First-principles data

compound; system; functional; remark; result
gas-phase electron-impact dissociative ionization MoH(CO)5 + e⁻ → CO⁺ + MoH(CO)4 + 2e⁻; -; ωB97M-V//ωB97X-D3(BJ); not checked against measurements; thermochemical threshold E_th(0 K) 15.65 eV
Sc-doped polar orthorhombic ZrO2 (Pca2₁) with Sc on 6.25% of cation sites and charge-compensating vacancies on 1.56% of O sites; (111)-oriented film, ε = -3% (biaxial), one Zr30Sc2O63 special quasirandom structure, monodomain, x1 along the long cell axis, x3 along P referenced to fluorite; r²SCAN+rVV10; -; "piezoelectric tensor component e33 at fixed internal coordinates 0.63 C m⁻²; e33 (internal-strain contribution) -3.10 C m⁻²; clamped-ion C33 453 GPa"
Ru in place of one Si atom 4.6 Å below the Si-terminated NiSi2(111) surface; Ru relaxes off the site; RPBE on rescaled rev-vdW-DF2 geometries; the same calculation in rev-vdW-DF2 missed its lab check on pure metals; E_sub (Ru replacing Si, solid Ru and Si as references) 0.05 eV
SiHBr* → SiBr* + H* on the Si-terminated NbSi2(10-12) surface; -; rev-vdW-DF2; -; "Si–H distance in the transition state, breaking bond 1.94 Å; magnitude of the imaginary frequency at the transition state in the rigid-slab approximation 382 1/cm; total net Bader charge of the adsorbed species in the TS geometry -0.48 e; ΔZPE‡ (forward) -0.05 eV"